Calculated properties

- Mg6SSe5 (C2/m, No. 12): PBEsol lowest q = 0 optical phonon frequency ν_opt (minus sign if imaginary) 104.2 cm⁻¹, one-third of the trace of the high-frequency dielectric tensor 6.489, average lattice thermal conductivity at 300 K 5.505 W/mK, average κ_L at 300 K (isotopically pure) 5.586 W/mK, zero-frequency electronic refractive index (directional average) 2.547
- CsN3 (R-3m): SG4 lowest q = 0 optical phonon frequency ν_opt (minus sign if imaginary) 89.89 cm⁻¹
- D022 WNi3, at 5 gigapascals: r2SCAN lowest q = 0 optical phonon frequency ν_opt (minus sign if imaginary) 188.7 cm⁻¹
- In4P2AsSb (P3m1, No. 156), under biaxial strain of -3% in the (0001) plane: GFN1-xTB (tight binding) lowest q = 0 optical phonon frequency ν_opt (minus sign if imaginary) -25.68 cm⁻¹
- MoIr3 (P63/mmc), +1.5% biaxial strain in the (0001) plane, other dimensions held: r2SCAN lowest q = 0 optical phonon frequency ν_opt (minus sign if imaginary) 92.70 cm⁻¹
- V2WB6 (R-3m, No. 166): PET-OMat-S (machine-learned potential) lowest q = 0 optical phonon frequency ν_opt (minus sign if imaginary) 138.3 cm⁻¹
- CuPt-ordered GaAlAs2, at 1 gigapascals: PBEsol lowest q = 0 optical phonon frequency ν_opt (minus sign if imaginary) 61.48 cm⁻¹, average lattice thermal conductivity at 300 K 35.80 W/mK, lattice contribution to the thermal conductivity normal to the c axis at 300 K 37.11 W/mK, lattice thermal conductivity in the c direction at 300 K 33.16 W/mK, average κ_L at 300 K (isotopically pure) 36.24 W/mK; vs experiment: Al0.5Ga0.5As (alloy, F-43m) at ambient pressure: thermal conductivity 11 W/(m K) (alloy)
- SrLa3Zn2 (P4/mmm, No. 123): PBEsol lowest q = 0 optical phonon frequency ν_opt (minus sign if imaginary) 52.29 cm⁻¹